formula, space group, functional, remark, total magnetic moment per atom [μ_B/atom]
tetragonal ordered In0.75Ga0.25, No. 123, r²SCAN, -, 0.0
MgPdAs, F-43m, LDA, -, 0.0
monoclinic SrThV2O8, No. 7, r²SCAN, -, 0.0
rhombohedral Ca2BN2, No. 166, PBEsol, -, 0.0
orthorhombic ZrMo2N4, No. 58, r²SCAN, -, 0.0
tetragonal TlS, I4/mcm, r2SCAN+rVV10, -, 0.0
RhIrO4, P-421m, r²SCAN, -, 0.0
Ba2CuNbO6, Fm-3m, r2SCAN+U, -, 0.0
hexagonal Be9O6N2, No. 194, PBEsol, -, 0.0
rhombohedral TmSiO, No. 166, r²SCAN, 4f moments left out, 0.0
orthorhombic Nb4PTe4, No. 55, r2SCAN+rVV10, -, 0.0
dolomite-type BaTi(BO3)2, -, r²SCAN, -, 0.0
RbBiInF6, F-43m, r²SCAN, -, 0.0
brannerite-type CdV2O6, -, r2SCAN+D4, -, 0.0
trigonal Li2Ca11Si4S14, No. 164, r2SCAN+rVV10, -, 0.0
rock-salt SnS, Fm-3m, rev-vdW-DF2, -, 0.0